At the HSE06 hybrid DFT level, V_O in TiN(111)/o-Hf$_{0.5}$Zr$_{0.5}$O$_{2}$/TiN(111) with 5.6 excess O/nm² (in orthorhombic Hf$_{0.5}$Zr$_{0.5}$O$_{2}$, 7.1 Å from the outermost electrode plane at interface 1, site coordinated by 2 Hf and 1 Zr, 6.3×10¹³ cm⁻²) (remark: one site in one model; includes a false magnetism of the electrode; not checked against measurements) shows a formation energy with E$_{F}$ at the electrode Fermi level, relative to O$_{2}$ molecules of 6.10 eV, an E$_{scav}$(O), this site → interstitial in the electrode interior (negative = exothermic) of 7.18 eV, an E$_{scav}$(O), this site → pre-existing V_N in the electrode (negative = exothermic) of 1.65 eV and an energy to move O from this site to the nearer interface (negative if favorable) of 1.71 eV. According to HSE06 hybrid DFT, O interstitial in a TiN(001)/amorphous ZrO$_{2}$/TiN(001) stack (d = 2.0 Å from the electrode's outermost plane, interface 2, 8.6×10¹³ cm^-2) (remark: one site in one model; the defect moves or rebonds away from this site; includes a wider rearrangement of the stack; not checked against measurements) has a formation energy with E$_{F}$ at the electrode Fermi level, relative to O$_{2}$ molecules of -4.64 eV. According to LAK, C_O in the TiN(001)/m-HfO$_{2}$(010)/TiN(001) stack (N = 9.4×10¹³ cm⁻², m-HfO$_{2}$ site coordinated to 3 Hf, 9.3 Å from the electrode's outermost plane at interface 1) (remark: one site in one model; includes a wider rearrangement of the stack; a lone defect's would differ; not checked against measurements) has a ΔE$_{form}$ (Fermi level of the electrode, bulk graphite and O$_{2}$ molecule references) of 7.25 eV. According to LAK, interstitial O in a stack of monoclinic HfO2(010) between Mo(110) electrodes with 5.6 more O per nm² (10.1 Å from the electrode's outer plane at interface 1, in the monoclinic HfO2, 9.4×10¹³ per cm²) (remark: one site in one model; the defect moves or rebonds away from this site; includes a wider rearrangement of the stack; a lone defect's would differ; only one void was searched; not checked against measurements) has a formation energy with E$_{F}$ at the electrode Fermi level, relative to O$_{2}$ molecules of -1.56 eV. At the LAK level, N on O's site in a stack of amorphous HfO2 between TaN(001) electrodes (2.1 Å from the electrode's outer plane at interface 1, at a site bonded to 3 Hf + 1 Ta, 8.0×10¹³ per cm²) (remark: one site in one model; not checked against measurements) shows an E^f at E$_{F}$ of the metal electrode, vs. N$_{2}$ and O$_{2}$ molecules of 2.43 eV. At the r2SCAN meta-GGA level, Cl-substituted O site in an a-SiO$_{2}$ stack with Ru(0001) electrodes on both sides and 1.1 more O per square nanometre (in the a-SiO$_{2}$ dielectric, 9.8 Å from the terminating plane of the electrode at interface 2, first shell of 2 Si, density per area 10.5×10¹³ cm⁻²) (remark: one site in one model; the defect moves or rebonds away from this site; a lone defect's would differ; not checked against measurements) shows an E^f at E$_{F}$ of the metal electrode, vs. Cl$_{2}$ and O$_{2}$ molecules of 5.02 eV. According to HSE06 hybrid DFT, interstitial-type O defect in an electrode/dielectric/electrode stack of W(110) and amorphous HfO$_{2}$ (located in the electrode at a distance of 3.4 Å from interface #1, areal concentration 8.8×10¹³ cm⁻²) (remark: one site in one model; includes a wider rearrangement of the stack; not checked against measurements) has a formation energy with E$_{F}$ at the electrode Fermi level, relative to O$_{2}$ molecules of 0.52 eV. According to HSE06 hybrid DFT, F substituting for O in a Pt(111)/monoclinic HfO$_{2}$(010)/Pt(111) stack (interface 1, 2.4 Å from the electrode's outermost plane, site bonded to 2 Hf and 1 Pt, 9.4×10¹³ /cm²) (remark: one site in one model; run without spin; not checked against measurements) has an E^f at E$_{F}$ of the metal electrode, vs. F$_{2}$ and O$_{2}$ molecules of -1.19 eV. According to HSE06 hybrid DFT, oxygen vacancy in Mo(110)/a-Al$_{2}$O$_{3}$/Mo(110) stack (in the a-Al$_{2}$O$_{3}$ dielectric, 5.4 Å from the terminating plane of the electrode at interface 1, first shell of 2 Al, density per area 8.9×10¹³ cm⁻²) (remark: one site in one model; includes a wider rearrangement of the stack; not checked against measurements) has a formation energy with E$_{F}$ at the electrode Fermi level, relative to O$_{2}$ molecules of 4.44 eV, an E$_{scav}$(O), this site → interstitial in the electrode interior (negative = exothermic) of 4.03 eV and an energy to move O from this site to the nearer interface (negative if favorable) of 0.28 eV. According to LAK, H-for-O substitution in the Ti$_{3}$AlC(001)/a-HfO$_{2}$/Ti$_{3}$AlC(001) stack (interface 1, 1.8 Å from the electrode's outermost plane, site bonded to 1 Al and 2 Hf, 7.2×10¹³ /cm²) (remark: one site in one model; not checked against measurements) has an E^f at E$_{F}$ of the metal electrode, vs. H$_{2}$ and O$_{2}$ molecules of 5.37 eV. At the DFT (PBEsol) level, O interstitial in a TiN(001)/amorphous Ta$_{2}$O$_{5}$/TiN(001) stack (d = 1.9 Å from the electrode's outermost plane, interface 1, 8.6×10¹³ cm^-2) (remark: one site in one model; the defect moves or rebonds away from this site; not checked against measurements) shows a formation energy with E$_{F}$ at the electrode Fermi level, relative to O$_{2}$ molecules of -3.03 eV. According to LAK, an O vacancy in a stack of orthorhombic Hf0.5Zr0.5O2 between W(001) electrodes (9.0 Å from the electrode's outer plane at interface 2, in the orthorhombic Hf0.5Zr0.5O2, at a site bonded to 1 Hf + 2 Zr, 7.5×10¹³ per cm²) (remark: one site in one model; a lone defect's would differ; not checked against measurements) has a formation energy with E$_{F}$ at the electrode Fermi level, relative to O$_{2}$ molecules of 6.39 eV, an E$_{scav}$(O), this site → interstitial in the electrode interior (negative = exothermic) of 6.39 eV and an energy to move O from this site to the nearer interface (negative if favorable) of 1.47 eV.